Simulation summary

Formula; Space group; Case; Theory; Remark; Result; experiment
tetragonal NaLaTi2O6 (sodium lanthanum titanate); P4/mmm, no. 123; -; r²SCAN; doubtful; mean electron mass 0.66 electron masses; -
trigonal Mo3VN4; P-3m1, no. 164; -; MACE-MPA-0 (machine-learned potential); -; volume 10 Å³ per atom; -
rhombohedral ZnHgSSe; R3m, no. 160; -1% uniaxial strain along [0001]; Stillinger-Weber (force field); -; volume 24 Å³ per atom; -
rhombohedral ZrSi3CGe3; R3m, no. 160; -; PET-OMat-S (machine-learned potential); without LO-TO splitting; top optical phonon 742 cm⁻¹; -
antiperovskite Sc3BPb; -; +1.5% shear strain between [110] and [001]; SevenNet-0 (machine-learned potential); -; "energy relative to the unstrained cell 0.167 meV/atom; shear stress 0.173 GPa"; -
orthorhombic ordered W0.25Mo0.75; Pmma, no. 51; +2.4% uniaxial strain along [001]; GGA-PBEsol; -; "longest distance from W to its first shell of neighbours 2.760 Å; mean transverse strain -0.682 %"; -
rhombohedral Y2La4O9; R3, no. 146; -0.5% biaxial strain in the (0001) plane; MACE-MPA-0 (machine-learned potential); without LO-TO splitting; top optical phonon 511 cm⁻¹; -
trigonal In2AgNiPd; P3m1, no. 156; +1.5% biaxial strain in the (0001) plane; MACE-MPA-0 (machine-learned potential); -; "energy relative to the unstrained cell 4.445 meV/atom; mean in-plane stress, positive in tension 2.473 GPa"; -
In2PBr; Pmn21; -; HSE06@PBE; -; theoretical band gap 0.6 eV; -
rhombohedral GeSc2Se2Te2; R3m, no. 160; +1% biaxial strain in the (0001) plane; rVV10; -; strain normal to the (0001) plane -0.726 %; -
cubic PbCl2 (lead(II) chloride); Fm-3m, no. 225; -; r²SCAN; -; "shear modulus (Hill average) 12.77 GPa; Young's modulus (Hill average) 34.84 GPa; elastic constant C11 75.40 GPa; elastic constant C12 26.27 GPa; elastic constant C44 7.98 GPa"; PbCl2 (orthorhombic, Pnma): shear modulus 10.24 GPa (single crystal, 298 K, isotropic Hill average from single-crystal elastic constants, Brillouin scattering)
CaCdC2O6; R-3; +0.5% biaxial strain in the (10-10) plane; PET-OMat-S (machine-learned potential); -; "energy relative to the unstrained cell 0.213 meV/atom; mean in-plane stress, positive in tension 0.561 GPa"; -